[DFT-r2SCAN] Ga7Cu2Y3 (space group Cmmm, orthorhombic): nearest-neighbour Cu–Ga distance = 2.37 Å, nearest-neighbour Y–Ga distance = 2.92 Å
[r2SCAN+rVV10] C7H7NO3 (space group P-1, triclinic): nearest-neighbour H–O distance = 0.97 Å, nearest-neighbour C–H distance = 1.08 Å, nearest-neighbour O–N distance = 1.23 Å, distance between nearest carbon atoms = 1.38 Å
[DFT-r2SCAN] Ca3Zn8Sn3 (space group Immm): distance between nearest zinc atoms = 2.48 Å, nearest-neighbour Zn–Sn distance = 2.68 Å, nearest-neighbour Ca–Zn distance = 3.11 Å, distance between nearest tin atoms = 3.18 Å
[r2SCAN+rVV10] C20H20F4N8O10 (space group P-1): nearest-neighbour H–N distance = 1.02 Å, nearest-neighbour C–H distance = 1.09 Å, nearest-neighbour C–O distance = 1.23 Å, nearest-neighbour C–F distance = 1.34 Å
[DFT-r2SCAN] K2SiH2F4 (space group C2/m, monoclinic): nearest-neighbour Si–H distance = 1.51 Å, nearest-neighbour Si–F distance = 1.75 Å, nearest-neighbour K–F distance = 2.73 Å
[DFT-r2SCAN] Zn2Ni3Sb (space group P-3m1, trigonal): nearest-neighbour Ni–Zn distance = 2.46 Å, nearest-neighbour Ni–Sb distance = 2.55 Å
[DFT-r2SCAN] Pt2ZrHf (space group Amm2, orthorhombic): nearest-neighbour Zr–Pt distance = 2.75 Å, nearest-neighbour Hf–Pt distance = 2.76 Å
[DFT-r2SCAN] Sr2Pa(SH)S4 (space group Cmc21): nearest-neighbour H–S distance = 1.35 Å, nearest-neighbour Pa–S distance = 2.46 Å, nearest-neighbour Sr–S distance = 2.99 Å